r2SCAN gives Zr4FeCu3 (space group P4/mmm) (remark: doubtful) a lowest optical phonon at the zone centre (negative if imaginary) of 50.89 cm⁻¹.

PBEsol gives Ca$_{4}$InSb (space group P4/mmm) a lowest optical phonon at the zone centre (negative if imaginary) of 81.27 cm⁻¹.

MACE-MPA-0 (machine-learned potential) gives LaPdCuSn$_{2}$ (space group P4/nmm) a lowest optical phonon at the zone centre (negative if imaginary) of -30.01 cm⁻¹.

PBEsol gives Mg$_{2}$Au$_{3}$Cu (space group Cmmm) a lowest optical phonon at the zone centre (negative if imaginary) of 24.17 cm⁻¹.

PBEsol gives lanthanum pyrosilicate (La$_{2}$Si$_{2}$O$_{7}$) (space group C2/m) a lowest optical phonon at the zone centre (negative if imaginary) of 49.49 cm⁻¹.

PET-MAD-S 1.6 (machine-learned potential) gives IrPtGe2 (space group P21/m) a lowest optical phonon at the zone centre (negative if imaginary) of 58.45 cm⁻¹.

MACE-MPA-0 (machine-learned potential) gives Fe$_{3}$As (space group P6$_{3}$/mmc) a lowest optical phonon at the zone centre (negative if imaginary) of 30.96 cm⁻¹.

PET-MAD-S 1.6 (machine-learned potential) predicts that In$_{4}$GaAs$_{2}$Sb$_{3}$ (space group I$\bar{4}$m2) has a lowest optical phonon at the zone centre (negative if imaginary) of 37.32 cm⁻¹.

MACE-MPA-0 (machine-learned potential) gives SrYGa$_{4}$ (space group I$\bar{4}$m2) a lowest optical phonon at the zone centre (negative if imaginary) of 55.79 cm⁻¹.

PBEsol predicts that TiBi$_{2}$ (space group Fddd) has a lowest optical phonon at the zone centre (negative if imaginary) of 49.04 cm⁻¹.

PET-OMat-S (machine-learned potential) predicts that InGa3AlP5 (space group Cm) has a lowest optical phonon at the zone centre (negative if imaginary) of 65.74 cm⁻¹.

LDA predicts that Co2GaGe2 (space group P-3m1) has a lowest optical phonon at the zone centre (negative if imaginary) of 139.0 cm⁻¹.

PBEsol gives SrMgZn (space group P4/nmm) a lowest optical phonon at the zone centre (negative if imaginary) of 80.03 cm⁻¹.

PBEsol predicts that Sc$_{4}$GaC$_{2}$Bi (space group P$\bar{6}$m2) has a lowest optical phonon at the zone centre (negative if imaginary) of 51.79 cm⁻¹.

PBEsol predicts that Hf2NiAsP (space group P63/mmc) has a lowest optical phonon at the zone centre (negative if imaginary) of 72.60 cm⁻¹.

PET-OMat-S (machine-learned potential) gives In$_{5}$P$_{2}$AsSb$_{2}$ (space group Imm2) a lowest optical phonon at the zone centre (negative if imaginary) of 35.73 cm⁻¹.

PET-OMat-S (machine-learned potential) gives Pb$_{5}$SSe$_{2}$Te$_{2}$ (space group I4mm) a lowest optical phonon at the zone centre (negative if imaginary) of -59.61 cm⁻¹.

PBEsol gives La5CS4 (space group I4/m) a lowest optical phonon at the zone centre (negative if imaginary) of 43.64 cm⁻¹.

PET-MAD-S 1.6 (machine-learned potential) predicts that La$_{2}$Ir$_{2}$Cu (space group Immm) has a lowest optical phonon at the zone centre (negative if imaginary) of 66.30 cm⁻¹.

PBEsol predicts that LaPtAuAl$_{2}$ (space group P4/nmm) has a lowest optical phonon at the zone centre (negative if imaginary) of 53.28 cm⁻¹.

PBEsol predicts that HfAuAl (space group P6$_{3}$/mmc) has a lowest optical phonon at the zone centre (negative if imaginary) of -63.96 cm⁻¹.

PET-OMAD-S (machine-learned potential) predicts that LaPt$_{2}$PdSi$_{2}$ (space group P$\bar{3}$m1) has a lowest optical phonon at the zone centre (negative if imaginary) of 85.61 cm⁻¹.

PET-OMAD-S+D3(BJ) (machine-learned potential) gives Cs$_{2}$HgClBr$_{3}$ (space group Immm) a lowest optical phonon at the zone centre (negative if imaginary) of 30.60 cm⁻¹.

PET-OMAD-S (machine-learned potential) gives ScAg8Zn2 (space group C2/m) a lowest optical phonon at the zone centre (negative if imaginary) of 74.64 cm⁻¹.

PBEsol predicts that YZrAs (space group P4/nmm) has a lowest optical phonon at the zone centre (negative if imaginary) of 114.4 cm⁻¹.

PBEsol predicts that Sc$_{3}$Ru$_{2}$Ga (space group P4/mmm) has a lowest optical phonon at the zone centre (negative if imaginary) of 101.6 cm⁻¹.

PBEsol predicts that RbK2PtO4 (space group I-4m2) has a lowest optical phonon at the zone centre (negative if imaginary) of 74.72 cm⁻¹.

PBEsol gives MgTiIrPt (space group I$\bar{4}$m2) a lowest optical phonon at the zone centre (negative if imaginary) of 121.9 cm⁻¹.

PBEsol gives Y$_{5}$SiSe$_{4}$ (space group I4/m) a lowest optical phonon at the zone centre (negative if imaginary) of 81.23 cm⁻¹.

PET-OMat-S (machine-learned potential) predicts that MoNiAs (space group P$\bar{6}$2m) has a lowest optical phonon at the zone centre (negative if imaginary) of 137.1 cm⁻¹.

PBEsol gives InAl4As3Sb2 (space group Imm2) a lowest optical phonon at the zone centre (negative if imaginary) of 47.05 cm⁻¹.

SevenNet-0 (machine-learned potential) gives TaPt (space group Pmma) a lowest optical phonon at the zone centre (negative if imaginary) of 33.82 cm⁻¹.